According to r2SCAN, the (100) surface of cubic NbTcOsAl (F-43m, No. 216) has a surface formation energy of 3.00 J/m2.